DFT results

CsCl-type SmZn was studied in r²SCAN, where its L* value equals 78, its CIELAB a* (+ red, − green) equals 1, its b* equals 1 and its CIE 1976 a,b chroma equals 2.